DFT results

MACE-MPA-0 (machine-learned potential) gives ordered Sr0.5Ba0.5Br in R-3m, no. 166 (remark: doubtful: it relaxed to a cell whose proportions differ from the given one's by over 8%) a bulk modulus B0 of 10 GPa.